DFT results

Calculations on a V$_\text{Ag}^{0}$ center in Ru$_6$IrAg [P4/mmm, no. 123] (32 atoms per supercell, pure elements as reference) with r2SCAN+rVV10 yield a defect formation energy of 1.47 eV. With rev-vdW-DF2, we obtain for a V$_\text{Te}^{0}$ center (site 3 of 3) in Hf$_2$Zr$_2$S$_5$Te$_3$ [P1, no. 1] (24 atoms per supercell, pure elements as reference) a defect formation energy of 2.99 eV. With mBEEF, we obtain for a Ga$_\text{Mo}^{0}$ center (site 3 of 3) in TiMo$_3$Ga$_2$C$_2$ [P3m1, no. 156] (32 atoms per supercell, pure elements as reference) (remark: doubtful: it includes the strain energy of another functional's geometry) a defect formation energy of 2.30 eV. Calculations on a Vac$_\text{C}^{0}$ center (site 2 of 4) in Ta$_6$NbVC$_4$ [P3m1, no. 156] (48 atoms per supercell, pure elements as reference) with PBEsol yield a defect formation energy of 3.14 eV.